Simulation summary

MgY2Sc (P4/mmm, No. 123) was studied in LDA, where its DOS within ~0.2 eV of E_F equals 1.674 states/eV per atom and its average v_F equals 1.681 10⁵ m/s.
Ga2SbS4(1 0 0) (I4/m, No. 87) (7.2 Å film) was studied in rMS-RPBEl, where its workfunction equals 5.36 eV.
Sr2ScNbO6(0 1 0) (P21/c, No. 14) (8.5 Å film) was studied in r2SCAN, where its ionization energy equals 6.12 eV.
Within PBEsol, Hf5C4N(0 1 0) (Immm, No. 71) (6.9 Å film) (remark: doubtful) is found to have a workfunction of 3.47 eV.
Within PBEsol, V9Ir (C2/m, No. 12) is found to have a compression modulus of 222 GPa.
Within PBEsol, a Ga-on-Sn substitution in La2Pt3Al4Sn (P-4m2, No. 115) (1 in 4) is found to have a DOS within ~0.4 eV of E_F of 0.609 states/eV per atom.
Pt5Ag3 (Amm2, No. 38) was studied in HISS, where its volume per atom equals 15.8 Å³/atom.
Within MS0, Ta2Ti3Ru7 (P3m1, No. 156) is found to have a DOS within ~0.4 eV of E_F of 1.039 states/eV per atom.
Within r2SCAN, MnRuCoSi(1 1 0) (F-43m, No. 216) (6.1 Å film) (remark: doubtful) is found to have a workfunction of 4.54 eV.
Within r2SCAN, Ni9Hf7Ti2 (Cm) (remark: doubtful: the cell and its end members may not have kept one structure) is found to have an excess enthalpy over a mechanical mixture of P31m NiTi and P31m NiHf of 11.34 meV atom⁻¹.
Within BEEF-vdW, Nb4Cu8AlGa3 (I4/mmm, No. 139) is found to have a formation energy per atom of -0.04 eV atom⁻¹.
A neutral I interstitial in EuBrI (Pnma) (24-atom cell, from the pure elements) was studied in PBEsol (remark: doubtful: the cell, or its vacuum, may be too small for this result), where its formation enthalpy equals 1.43 eV.
La2YIn3Se6 (C2/m, No. 12) was studied in SevenNet-l3i5 (machine-learned potential), where its volume per atom equals 31.9 Å³/atom.
Within PET-MAD-S 1.6 (machine-learned potential), Mo8AlCdGe2C4 (Imm2, No. 44) is found to have a polycrystalline shear wave velocity of 3.339 km s⁻¹ and a Θ_D (elastic) of 462.0 K.
A neutral Rb interstitial in RbNaPtF6 (P312, No. 149) (27-atom cell) was studied in LDA, where its total magnetization of the cell equals 1 μ_B and its largest atomic spin magnetic moment equals 0.206 μ_B.
Within PBEsol, a (11-20) thin film of Y4PdCu2Zn (about 7 Å thick ({110} on the underlying cubic axes), with Li for the outermost Cu) is found to have a workfunction of 3.52 eV.